Computed values

Compound  Symmetry  System  Theory  Remark  Néel temperature by the fit to orders in HSE06 [K]
BaTmCuFeO5  P4mm  couplings: orders-hse06, transition: Néel, kelvin: 300  HSE06 fit to orders, Monte Carlo  classical, and 732 K with the quantum factor  331